DFT results

| formula | symmetry | functional | E<sub>f</sub> [eV/atom] |
|---|---|---|---|
| orthorhombic Al<sub>4</sub>NiSc | Pmma | r2SCAN | -0.47 |
| Rb2YPaSe4 | P2/m | r2SCAN+rVV10 | -1.78 |
| TlCeCu2Cl8 | Cmmm | r2SCAN+U | -1.35 |
| triclinic BeNaCl<sub>3</sub> | P-1 | r2SCAN+rVV10 | -1.87 |
| TlPt2S3 | R-3m | r2SCAN+rVV10 | -0.52 |
| orthorhombic InK<sub>3</sub>F<sub>4</sub> | Pmn2<sub>1</sub> | r2SCAN | -2.64 |
| monoclinic VPb<sub>2</sub>OF<sub>6</sub> | C2/c | r2SCAN+U | -2.73 |
| triclinic C<sub>12</sub>H<sub>12</sub>CuN<sub>10</sub>O<sub>6</sub> | P-1 | r2SCAN+rVV10 | -0.02 |
| Sc6AgAl5 | Cmmm | r2SCAN | -0.43 |
| monoclinic Fe<sub>3</sub>Te<sub>4</sub>O<sub>12</sub> | P2<sub>1</sub>/c | r2SCAN+U | -1.35 |
| triclinic C<sub>14</sub>H<sub>16</sub>AuS<sub>6</sub> | P-1 | r2SCAN+rVV10 | -0.03 |
| Zr4SnSbN2 | P-6m2 | r2SCAN | -1.22 |